Compound, Space group, System, Method, Remark, Result
gas-phase ion-pair formation e⁻ + GeMeBr → GeMe⁺ + Br⁻ + e⁻, -, -, B2GP-PLYP-D3(BJ)//ωB97X-D3(BJ), not checked against measurements, thermochemical threshold at 0 K 7.30 eV
amorphous In-Ga-Zn-O (In:Ga:Zn = 2:1:1), -, "O atom (bonded to 3 In and 1 Zn; 3.22 Å from the defect) at interstitial H (charge -1; as a hydroxyl; nearest metals In at 2.7 Å, In at 2.8 Å, In at 2.9 Å, Ga at 2.9 Å and Ga at 2.9 Å)", HSE06 on r2SCAN geometries, "such values missed their lab check; a learned potential made the glass; metals trap two of the electrons, and in HSE06 such forms are almost never as stable as charge +1; includes a lasting rearrangement of the glass", ¹⁷O QCC (C_Q) 1.66 MHz
polar orthorhombic (Pca21) Hf0.5Zr0.5O2 with Fe on 18.8% of the cation sites and compensating vacancies on 4.69% of the O sites, -, "stress-free, one quasi-random Hf13Zr13Fe6O61 cell, uniform polarization reversal with the polar and spacer layers swapping roles", r2SCAN+rVV10, includes an atom's hop to another site; an electronic state is unsure, transition-state cell volume normalized per cation site 33.24 Å^3; calculated band gap (at the transition state) 1.41 eV
La-doped monoclinic Hf0.5Zr0.5O2 (P21/c) with La on 12.5% of cation sites and charge-compensating vacancies on 3.12% of O sites, -, "epitaxial constraint: polar phase (111), biaxial strain +2%, orientation of lowest energy for this phase, 1 SQS, Hf14Zr14La4O62", r2SCAN+rVV10, not checked against measurements, shortest axis of the pseudocubic unit cell 5.059 angstrom; intermediate pseudo-cubic cell parameter 5.196 angstrom; largest pseudocubic lattice parameter 5.361 angstrom
reaction PhEt* → cyclo[C(CHCH3)CHCHCHCHCH]* + H* on Mo(110), -, PhEt: ethylbenzene, harmonic transition-state theory on rev-vdW-DF2, this method missed its lab check on barriers, "log10 of the rate constant of the forward reaction in s⁻¹ at 200 °C 11.7; log10 of the rate constant of the forward reaction in s⁻¹ at 300 °C 11.8; log10 of the rate constant of the forward reaction in s⁻¹ at 400 °C 12.0; 300 °C reverse rate constant per site at unit coverages, log10(k/s⁻¹) 5.4; log10 of the reactive sticking coefficient at 300 °C 0.0"
"breaking of the Si-Sn bond in a cluster model of SiGeSn, SiF3-SnH3, on reaction with HF in the aqueous phase", -, "microsolvated by 3 extra waters, 1 mol/L etchant, associative route", ωB97M-V/C-PCM//B3LYP-D4, this method missed its lab check, Gibbs free energy of the product complex relative to the separated reactants at 25 °C -65.8 kJ/mol
Si(110) with adsorbed H covering the rest of the surface, -, "band of the rock of SiH2 bonded to Cl and Si (mixed with the motion of the slab's own bonds; one mode per cell) at the reacting site before the step SiH2Cl* → SiH* + HCl(g) (at two bonded surface atoms (Si-SiH2Cl and Si-H)), cell area 1.3 nm²", DFT (PBEsol), -, harmonic frequency 469 cm-1
SiH2Cl2* on Co/Si-terminated CoSi(100) precovered with 20.5 Co*/nm², -, surface cell area 1.17 nm², optB88-vdW//rev-vdW-DF2, the same calculation in rev-vdW-DF2 missed its lab check on clean surfaces; it may split as it lands, "surface binding energy of the adsorbate, E_b (negative if bound) -0.72 eV"
third transition state in the aqueous cleavage of the Si-Ge bond of SiH2(OH)-Ge(GeH3)3 (a cluster model of SiGe) by F⁻, -, "3 further explicit waters, etchant at 1 mol/L, associative path; at this point: H transfer", B3LYP-D4/C-PCM, -, internuclear distance of the scissile Si–Ge bond to the leaving group 4.113 angstrom; magnitude of the imaginary frequency ν‡ 1344 cm-1
gaseous SnCl(OMe), -, name: chloro(methoxo)tin, ωB97M-V//ωB97X-D3(BJ), not checked against measurements, first vertical ionization energy 10.01 eV; adiabatic ionization energy 9.29 eV; EA (vertical) 0.79 eV; EA_ad 1.08 eV; VDE (anion) 1.38 eV
Ti(OiPr)4 adsorbed on a free monolayer of h-BN, -, "undissociated, 0.74 molecules/nm²", RPBE-D3//r2SCAN+rVV10, not checked against measurements, "adsorption energy, negative when adsorption is favourable -0.87 eV"
low-density non-crystalline InGaZnO4 (mass density 5.24 g/cm³), -, "Ga atom (bonded to 4 O; 3.77 Å from the defect) at an O vacancy (charge +2; the missing O was bonded to 1 Ga and 3 Zn; nearest metals Zn at 1.8 Å, Ga at 2.0 Å, Zn at 2.8 Å, Zn at 2.8 Å and In at 3.5 Å)", r2SCAN meta-GGA, "not checked against measurements; a learned potential made the glass; includes a lasting rearrangement of the glass; without the cell's charged background, about 0.2 eV higher per unit of positive charge; with the core hole its sign may differ", initial-state Ga 1s core-level shift (CLS) from the mean Ga binding energy in the defect-free film 0.07 eV; change in the atom's initial-state Ga 1s binding energy on introducing the defect 0.11 eV
the reaction CH3NCH* → CH3N* + CH* on Al/Ni-terminated NiAl(110), -, -, rev-vdW-DF2, this method missed its lab check, activation barrier relative to the adsorbed reactant 1.03 eV
Si–Ge bond-breaking reaction of water with SiH2(GeH3)-GeH3 (a cluster mimicking SiGe) promoted by F⁻(aq), -, "direct reaction in 1 M etchant without forming an adduct, 3 extra explicit solvent waters", r2SCAN-D4/SMD//B3LYP-D4, "this method missed its lab check; no saddle was found, so a constrained structure stands in for it", "ΔG_TS1 vs. isolated reactants (Si-O forms, Si-Ge breaks, H transfer, 25 °C) 92.2 kJ/mol"
"CH/HfN(100), Hf/N-terminated surface", -, surface cell area 1.03 nm², r2SCAN+rVV10//rev-vdW-DF2, not checked against measurements; the program warned about an electronic state, "ΔE_f per adsorbate at 1.0 nm^-2 vs. CH4(g) and H2(g), mean 2.09 eV; ΔE_f per adsorbate at 5.8 nm^-2 vs. CH4(g) and H2(g), mean 1.93 eV; ΔE_f per adsorbate at 7.8 nm^-2 vs. CH4(g) and H2(g), mean 1.91 eV; ΔE_f per adsorbate at 8.8 nm^-2 vs. CH4(g) and H2(g), mean 1.98 eV; ΔE_f per adsorbate at 9.7 nm^-2 vs. CH4(g) and H2(g), mean 2.10 eV"
*CH4 → *CH3 + *H over Rh(111), -, -, harmonic transition-state theory on RPBE//rev-vdW-DF2, -, "300 °C reverse rate constant per site at unit coverages, log10(k/s⁻¹) 10.0; log10 of the reactive sticking coefficient at 300 °C -9.4"
one Au atom on free-standing pristine monolayer GaSe, -, -, r2SCAN+rVV10, this method missed its lab check, "binding energy at the most stable site, relative to the free atom (positive = bound) 1.60 eV; most favourable site energy per Au atom relative to bulk Au 2.22 eV"
hydroxylated α-quartz SiO2(0001) (9.7 geminal silanols/nm²), -, "etch step (*O)SiF3 + HBr(g) → *OH + SiBrF3(g) (HBr breaking the last Si-O back bond; once the site has reacted with 1 HF), 1.44 nm² surface cell", transition-state theory on HSE06-D3(BJ)//r2SCAN+rVV10 with a ωB97M-V cluster correction, r2SCAN+rVV10 missed its lab check on barriers, log10 of the forward rate per vacant site (s⁻¹) from the gas at a reactant partial pressure of 1 Torr and 25 °C -23.2; log10 of the forward rate per vacant site (s⁻¹) from the gas at a reactant partial pressure of 1 Torr and 250 °C -12.3; log10 of the forward rate per vacant site (s⁻¹) from the gas at a reactant partial pressure of 1 Torr and 600 °C -6.5; common logarithm of the rate coefficient in s⁻¹ for crossing the barrier from the adsorbed state at 25 °C -16.5; common logarithm of the rate coefficient in s⁻¹ for crossing the barrier from the adsorbed state at 250 °C -4.2
bare Ru(0001), -, "reaction AlMe3 → AlMe2* + Me* (AlMe3 = trimethylaluminium) at a full inhibitor layer of (dimethylamino)trimethylsilane (bound by SiMe3(NMe2) → SiC5H14N* + ½ H2; 1.9 per nm²), less one molecule per cell,, 1.57 nm² cell", r2SCAN+rVV10, "not checked against measurements; from a constrained structure, not a true saddle", transition-state energy referenced to the reactants at infinite separation -2.27 eV
gas-phase reaction LaCl2(SH) → LaCl2 + SH, -, -, CCSD(T)//PBE0-D3(BJ), not checked against measurements, DH_298 (bond dissociation enthalpy) 384.4 kJ/mol
Pt3Ta, Pmmn, "r2SCAN-relaxed structure, a < c < b", LAK, -, ballistic conductance per unit area across the (001) plane 0.280 ×10¹⁵ S/m²; ballistic conductance per unit area across the (100) plane 0.535 ×10¹⁵ S/m²; ballistic conductance per unit area across the (010) plane 0.542 ×10¹⁵ S/m²; ballistic conductance per unit area across the (110) plane 0.514 ×10¹⁵ S/m²; ballistic conductance per unit area across the (101) plane 0.465 ×10¹⁵ S/m²; ballistic conductance per unit area across the (011) plane 0.429 ×10¹⁵ S/m²
B4 ZnO, -, "Mn_Zn defect, charge +2, spin 3/2, about Cs symmetry, nucleus: O with 1 Mn at 1.82 Å and 3 Zn at 2.04 to 2.12 Å, 1.82 Å from the atom with the most spin, mean of 2 alike", r2SCAN on HSE06 geometries, -, e²qQ/h for ¹⁷O -1.89 MHz; spin density integrated over the atom's Voronoi cell 0.078 electrons
Ag, Fm-3m, "unsupported (110) film with a thickness of 0.44 nm, made, 3 ML thick", RPBE on rescaled r2SCAN geometries, not checked against measurements, per-atom excess energy E_exc vs. bulk (0 K) 0.352 eV/atom; surface excess energy based on nominal area at 0 K 0.68 J m⁻²
monoclinic HfO2, -, "Co_i defect, total spin moment of 1 μB in the +2 charge state and 2 μB in the +1 charge state", DD-r2SCAN, a lower electronic state was found; such values missed their lab check, "reorganisation energy λ for q = +2, starting at the q = +1 equilibrium geometry 1.31 eV; HR factor, q = +2, starting at the q = +1 geometry 26; effective phonon energy ħΩ in charge state +2, along the +2/+1 configuration coordinate 46 meV; reorganisation energy λ for q = +1, starting at the q = +2 equilibrium geometry 1.34 eV; HR factor, q = +1, starting at the q = +2 geometry 29; effective phonon energy ħΩ in charge state +1, along the +2/+1 configuration coordinate 42 meV"